Compound; Method; Remark; Shortest adsorbate-surface Ir-Ir bond length [Å]; d_min(C–Ir), adsorbate C to surface Ir [Å]; Longest Ir–C bond in the adsorbed species [Å]; r_max(C–C), adsorbate-internal bonds [Å]; Intramolecular C–H bond length of the adsorbed species [Å]
Ir(C2H4)2Cp adsorbed on Ir(211); rev-vdW-DF2; some starts fell apart, so it may be short-lived; 2.60; 2.12; 2.24; 1.52; 1.16